Simulation summary

cubic ThN(100)/orthorhombic HfSi(210) was studied in r2SCAN+rVV10, where its work of separation equals 2.26 J/m², its shortest distance across equals 2.37 Å and its contact potential equals -1.80 eV. Within r2SCAN+rVV10, TaN(101̄0) (P6̄m2)/cubic InP(110) is found to have a shortest distance across of 2.39 Å and an interface dipole of 0.386 eV. orthorhombic PtGe(101)/orthorhombic Sn₂S₃(101) was studied in r2SCAN+rVV10, where its shortest distance across equals 2.40 Å and its interface dipole equals 0.717 eV. Within r2SCAN+rVV10 with HSE06 band edges, Pm-3m LaAlO3(110) on Pnma YFeO3(100) is found to have a valence offset (film less substrate) of -0.539 eV and a conduction offset (film less substrate) of 0.700 eV. Within r2SCAN+rVV10, hexagonal Ru(0001)/rhombohedral Sb₂Te₂Se(0001) is found to have a shortest distance across of 2.58 Å and an interface dipole of 0.826 eV. Within a dielectric-dependent hybrid+SOC, AgNbO₃/NaNbO₃, (001) orientation, at the in-plane lattice constant of NaNbO₃ (remark: this method failed a lab check: barrier for electrons) is found to have an electron barrier from the first layer into the second of 0.322 eV. Within r2SCAN+rVV10 with HSE06 band edges, F-43m BAs(110) on I-42d CuAlS2(101) is found to have a valence offset (film less substrate) of 0.859 eV and a conduction offset (film less substrate) of -0.522 eV. Within r2SCAN+rVV10, trigonal SnS₂(0001)/cubic Si(100), coincidence cell 2 is found to have a shortest distance across of 2.26 Å and an interface dipole of 1.20 eV.